Simulation summary

Formula & Space group & System & Functional & Remark & Result \\
\hline
Al4 Cu1 Rh1 & P4/mmm & at 10 GPa & PET-OMat-S (machine-learned potential) & - & volume 15.4 Å³ per atom \\
Co3 Fe1 & C2/m & - & PET-OMat-S (machine-learned potential) & without LO-TO splitting & highest zone-center phonon 275 cm⁻¹ \\
tetragonal CaTiO3 perovskite & - & - & WC & doubtful: it includes the strain energy of another functional's geometry & energy relative to the Cmcm structure 5.41 meV/atom \\
Co1 Ge3 Pt3 Si1 & Pm & - & r²SCAN & - & computed band gap 0.00 eV \\
Ag1 Mo1 & Cmmm & +1.6% biaxial strain in the (001) plane, other dimensions held & GGA-PBEsol & - & density of states within about 0.2 eV of the Fermi level 0.755 states/eV per atom; mean Fermi velocity 5.342 10⁵ m/s; energy relative to the unstrained cell 11.68 meV/atom; mean in-plane stress, positive in tension 7.451 GPa \\
NaMgMnF6 & C2/c & - & PBE+U & - & largest spin moment on one atom 3.820 μB \\
Al1 In2 Sb3 & P3m1 & - & DFT-LDA & - & bulk modulus 50 GPa \\
ordered Si0.5Sn0.5 & R3m & +1.8% shear strain between [1-100] and [11-20] & AM05 & - & density of states within about 0.2 eV of the Fermi level 0.098 states/eV per atom \\